Simulation summary

KBiTe$_{2}$ (No. 166) / r2SCAN / conduction-band effective mass 0.19 m_e